Calculated properties

Compound, Symmetry, Case, Theory, Remark, Result
"hydroxylated monoclinic (-111) HfO2 with surface densities of 2.3 × 10¹⁴ cm⁻² terminal OH, 2.3 × 10¹⁴ cm⁻² bridging OH and 2.3 × 10¹⁴ cm⁻² H2O", -, "surface O atom (bonded to 3 Hf, and to Si of the adsorbate; 1.4 Å below the adsorbate-free surface's top heavy atom) beside reacted SiCl4 (split into Cl3Si (on Hf and O) and Cl (with no bond to the surface)), adsorbate coverage of 0.76 per nm²", r2SCAN on r2SCAN+rVV10 geometries, other products may be lower, "Bader charge of O (ground state) -1.49 e; Bader charge of O (with the core hole, counting its charge) -0.90 e"
"hydroxylated bixbyite Y2O3(111), with 3.1 bridging OH per nm²", -, "surface O atom (bonded to H and 3 Y; 0.6 Å below the adsorbate-free surface's top heavy atom) beside reacted HCOOH (split into CHO2 (on Y) and H (on O)), coverage 0.52 per nm²", r2SCAN on r2SCAN+rVV10 geometries, other products may be lower, "Bader charge of O (ground state) -1.40 e; Bader charge of O (with the core hole, counting its charge) -0.85 e"
OH-terminated α-cristobalite SiO2(101) bearing 4.9 single Si–OH groups per square nanometer, -, "O atom (in C2H6O2Sb; bonded to H and Sb; accepting an H bond from O, donating an H bond to O) of the adsorbed product of the step O-Sb(OEt)2* + H2O → O-Sb(OH)(OEt)* + EtOH (earlier: Sb(OEt)3 binds at O-H and loses OEt as EtOH), adsorbate coverage of 0.61 per nm²", r2SCAN on r2SCAN+rVV10 geometries, the product may have lower forms, Bader charge of O (ground state) -1.28 e
bixbyite In2O3, Ia-3, "zinc replacing indium next to aluminum replacing indium, charge state -1, on the In site with 6 O neighbors at 2.18 Å and the In site with 6 O neighbors at 2.13–2.23 Å", r2SCAN, -, "Bader charge of O (one atom 1.3 Å from the defect's centre) -1.39 e; Bader charge of O (one atom 1.4 Å from the defect's centre) -1.39 e; Bader charge of O (one atom 2.5 Å from the defect's centre) -1.38 e; Bader charge of O (one atom 2.7 Å from the defect's centre, the lower in value of 2 sorts there) -1.38 e; Bader charge of O (one atom 2.7 Å from the defect's centre, the higher in value of 2 sorts there) -1.28 e; Bader charge of O (one atom 2.8 Å from the defect's centre) -1.28 e"
alpha-Al2O3, R-3c, "chlorine replacing oxygen next to calcium replacing aluminum, in the q = 0 charge state", r2SCAN, -, Bader charge of O (one atom 3.1 Å from the defect's centre) -1.61 e; Bader charge of O (mean over 2 atoms 3.4 Å from the defect's centre) -1.67 e; Bader charge of O (mean over 2 atoms 3.7 Å from the defect's centre) -1.67 e; Bader charge of O (one atom 4.0 Å from the defect's centre) -1.67 e; Bader charge of O (one atom 4.3 Å from the defect's centre) -1.67 e; Bader charge of O (one atom 4.8 Å from the defect's centre) -1.67 e
ordered Hf0.5Zr0.5O2, Pc, "yttrium replacing zirconium next to tantalum replacing hafnium, ferroelectric orthorhombic phase with alternating (001) planes of Hf and Zr, q = 0", r2SCAN, -, Bader charge of O (mean over 2 atoms 3.1 Å from the defect's centre) -1.34 e; Bader charge of O (one atom 3.3 Å from the defect's centre) -1.33 e; Bader charge of O (one atom 3.5 Å from the defect's centre) -1.34 e; Bader charge of O (one atom 3.7 Å from the defect's centre) -1.33 e; Bader charge of O (mean over 2 atoms 3.8 Å from the defect's centre) -1.33 e; Bader charge of O (one atom 4.1 Å from the defect's centre) -1.35 e
monoclinic HfO2(010) between W(110) electrodes, -, O atom (bonded to 4 Hf at 2.15 to 2.74 Å; 2.0 Å from the defect's centre; 3.9 Å into the monoclinic HfO2(010) from the electrode's outer plane) at an O vacancy (4.4 Å into the monoclinic HfO2(010) from the electrode's outer plane) in a stack, r2SCAN, one small model of the interface; a lower structure may be missing, Bader charge of O (ground state) -1.42 e; gain of electrons on the atom with a core hole (in the bands within about 1 eV of the Fermi level) 0.01
beta-Ga2O3, -, "tin replacing gallium next to calcium replacing gallium, charge 0, on the Ga site with 6 O at 1.94 to 2.07 Å, atom: O with 2 Ga at 1.87 to 2.07 Å, 1 Sn at 2.07 Å and 1 Ca at 2.30 Å, 2.1 Å from the defect", r2SCAN, -, Bader charge of O (ground state) -1.33 e; change in the Bader charge of O (from the perfect crystal) -0.02 e
"hydroxylated anatase TiO2(001), with 4.7 terminal OH per nm²", -, "O atom (bonded to C and Hf, and to Ti of the surface; one of 3 alike) of intact adsorbed Hf(OMe)4, coverage 0.78 per nm²", r2SCAN on r2SCAN+rVV10 geometries, the real surface's full reconstruction is left out, "Bader charge of O (ground state) -1.22 e; Bader charge of O (with the core hole, counting its charge) -0.73 e; adsorbate's gain of Bader electrons with the core hole (which overstates the charge transfer) 0.25; range of the initial-state O 1s shifts over the like atoms (highest less lowest) 0.33 eV"
"Mo(110)-(2×1)-O (θ = 1/2, 3-fold hollow sites)", -, "surface O atom (bonded to 3 Mo, and to W of the adsorbate; level with the adsorbate-free surface's top heavy atom; one of 2 alike) beside reacted WCl5 (split into Cl4W (on Mo and O) and Cl (on Mo)), adsorbate coverage of 0.89 per nm²", r2SCAN on r2SCAN+rVV10 geometries, other products may be lower, "Bader charge of O (ground state) -1.17 e; Bader charge of O (with the core hole, counting its charge) -0.80 e; range of the initial-state O 1s shifts over the like atoms (highest less lowest) 0.28 eV"
bare wurtzite ZnO(10-10), -, "surface O atom (bonded to H and 3 Zn; level with the adsorbate-free surface's top heavy atom) beside reacted HCl (split into Cl (on Zn) and H (on O)), coverage 0.75 per nm²", r2SCAN on r2SCAN+rVV10 geometries, other products may be lower, "Bader charge of O (ground state) -1.28 e; Bader charge of O (with the core hole, counting its charge) -0.84 e"
tetragonal TiSrO3, I4/mcm, "hydrogen at an interstitial site next to an oxygen vacancy defect, charge +1, on the O site with 2 Ti at 1.96 Å and 4 Sr at 2.67 to 2.85 Å, atom: O with 2 Ti at 1.85 to 2.02 Å and 4 Sr at 2.71 to 2.85 Å, 3.9 Å from the defect", r2SCAN, the H fills the vacancy, Bader charge of O (ground state) -1.28 e; change in the Bader charge of O (from the perfect crystal) 0.03 e
clean (10-10)-oriented GaN surface, -, "O atom (bonded to H and C, and to Ga of the surface; donating an H bond to N) of intact adsorbed iPrOH, adsorbate coverage of 1.01 per nm²", r2SCAN on r2SCAN+rVV10 geometries, "at best metastable, as a reacted form is lower", "Bader charge of O (ground state) -1.22 e; Bader charge of O (with the core hole, counting its charge) -0.74 e; adsorbate's gain of Bader electrons with the core hole (which overstates the charge transfer) 0.27"
hexagonal La2O3, P-3m1, "vanadium (V, which isn't a vacancy) on La's site, charge +2, atom: O with 1 V at 1.72 Å and 3 La at 2.68 to 2.95 Å, 1.7 Å from the defect", r2SCAN, -, Bader charge of O (ground state) -1.13 e; change in the Bader charge of O (from the perfect crystal) 0.23 e
monoclinic ZrO2, P21/c, "C on O's site next to Ga on Zr's site, charge +1, on the O site with 3 Zr at 2.05 to 2.16 Å", r2SCAN, -, Bader charge of O (mean over 2 atoms 2.0 Å from the defect's centre) -1.24 e; Bader charge of O (one atom 2.2 Å from the defect's centre) -1.37 e; Bader charge of O (one atom 2.5 Å from the defect's centre) -1.35 e; Bader charge of Zr (one atom 2.7 Å from the defect's centre) 2.51 e; Bader charge of Zr (one atom 2.9 Å from the defect's centre) 2.64 e; Bader charge of O (one atom 2.9 Å from the defect's centre) -1.36 e
cubic Sc2O3, Ia-3, "Al on Sc's site next to Zr on Sc's site, charge +1, on the Sc site with 6 O at 2.12 Å and the Sc site with 6 O at 2.08 to 2.16 Å", r2SCAN, -, Bader charge of O (one atom 0.8 Å from the defect's centre) -1.44 e; Bader charge of O (one atom 2.4 Å from the defect's centre) -1.46 e; Bader charge of O (mean over 2 atoms 2.5 Å from the defect's centre) -1.38 e; Bader charge of O (one atom 2.6 Å from the defect's centre) -1.46 e; Bader charge of O (one atom 2.8 Å from the defect's centre) -1.45 e; Bader charge of O (one atom 2.9 Å from the defect's centre) -1.38 e
"Si3N4(0001) (β phase, NH2: 6.0 nm⁻², NH: 6.0 nm⁻²)", -, "O atom (in C4FeO4; bonded to C; one of 4 alike) of the adsorbed product of the step Fe(CO)5 → Fe(CO)4* + CO, adsorbate coverage of 0.67 per nm²", r2SCAN on r2SCAN+rVV10 geometries, the product may have lower forms, Bader charge of O (ground state) -1.19 e; range of the initial-state O 1s shifts over the like atoms (highest less lowest) 0.19 eV